DFT results

amorphous Si3N4 with 4.3 NH2 and 4.3 NH per nm², carrying the product of Mo(CO)6 → Mo(CO)5* + CO, reaction Mo(CO)5* + H2 → Mo(CO)4(H2)* + CO, 1.16 nm² cell, gas at 10 Pa / transition-state theory on r²SCAN+rVV10 (remark: not checked against measurements; its edge-sharing tetrahedra may be unusually reactive; one patch of a glass that a learned potential made; the ligand could probably leave far faster unaided; the slab has a lower form) / lg(r$_{net}$ / s⁻¹) per site, competing pathways excluded, T = 150 °C: -10.4 / lg(r$_{net}$ / s⁻¹) per site, competing pathways excluded, T = 250 °C: -7.3 / lg(r$_{net}$ / s⁻¹) per site, competing pathways excluded, T = 350 °C: -5.1 / lg(r$_{net}$ / s⁻¹) per site, competing pathways excluded, T = 450 °C: -3.6
a-Al$_{2}$O$_{3}$ (7.2 OH/nm²), reaction pyrrole → NC4H4* + H* (by N-H scission), 1.11 nm² cell, gas at 10 Pa / transition-state theory on optB88-vdW//r²SCAN+rVV10 (remark: r2SCAN+rVV10 missed its lab check on sticking probabilities; includes a surface proton's move; one patch of a glass that a learned potential made; the slab has a lower form; with estimated vibrations) / base-10 logarithm of the unimolecular rate constant from the adsorbed state in s⁻¹ at 250 °C: -2.0
α-cristobalite SiO$_{2}$(101) surface with 4.9 single silanols/nm², etch step (*O)3Si(NH2) + HF(g) → (*O)2SiF(NH2) + *OH (HF breaking the Si-O back bond), 1.63 nm² cell / r²SCAN+rVV10 (remark: charges from the smooth valence density) / net atomic charge of the reacting Si in the TS from Bader analysis: 3.21 e / net atomic charge of the reacting O in the TS from Bader analysis: -1.56 e / net atomic charge of the reacting F in the TS from Bader analysis: -0.81 e / net atomic charge of the reacting H in the TS from Bader analysis: 0.70 e
monoclinic hafnia, Os$_{\mathrm{Hf}}$, net spin 2 μB at charge 0 and 1 μB at charge -1 / HISS (remark: the host also self-traps holes; such values missed their lab check) / emission linewidth at 0 K for hole capture by the -1 charge state: 0.53 eV